DFT (PBEsol) run on CaPb2 (Pnma, #62) finished: formation energy per atom = -0.37 eV/atom
HSEsol run on GaSiO3 (P-31m, #162) finished: calculated minimum direct band gap = 5.326 eV